tetragonal SrFe₂HfO₆ [P4/mmm, No. 123]
functional: MACE-MPA-0 (machine-learned potential)
remark: without LO-TO splitting
ω_max(Γ): 682 cm^-1

B2 RuTa [Pm3̄m, No. 221]
functional: LAK
electronic density of states near the Fermi level (within about 0.2 eV): 1.470 states/eV per atom
Fermi velocity averaged over the Fermi surface: 3.375 10⁵ m/s

tetragonal CsRbPb₂Cl₆ [P4/mmm, No. 123]
functional: DFT-PBEsol
conduction-band effective mass: 0.25 mₑ

monoclinic PdNi₃Si₄ [Pm, No. 6], under biaxial strain of +3% in the (001) plane, other dimensions fixed
functional: PET-OMat-S (machine-learned potential)
energy difference ΔE with respect to the unstrained lattice: 23.83 meV atom⁻¹
average in-plane stress (σ_xx + σ_yy)/2 (tensile > 0): 9.125 GPa